| formula | symmetry | functional | result |
|---|---|---|---|
| Sn3PbCl8 | Cm | DFT-r2SCAN | direction-averaged hole mass mh (harmonic mean) 1.671 mₑ; highest zone-center phonon frequency of the computed cell 229.9 1/cm; mixing energy relative to PbCl2 and SnCl2 in the P21/m structure 3.820 meV per atom |
| HfTi2Ru3Fe3Ge3 | Imm2 | DFT-r2SCAN | direction-averaged hole mass mh (harmonic mean) 0.233 mₑ; highest zone-center phonon frequency of the computed cell 309.9 1/cm; mixing energy relative to TiRuFeGe and HfRuFeGe in the F-43m structure 7.264 meV per atom |